DFT results

- amorphous Si3N4 with 4.3 NH2 and 4.3 NH per nm², tetrakis(tert-butoxo)hafnium adsorbed, 2.33 nm² cell: r2SCAN+rVV10 (remark: one patch of a glass that a learned potential made; the slab has a lower form) shortest hafnium–nitrogen distance, from the molecule to the surface 2.39 Å, shortest oxygen–hydrogen distance, from the molecule to the surface 1.94 Å, maximum Hf-O bond elongation upon adsorption 8 %, Bader net charge of the adsorbate -0.11 e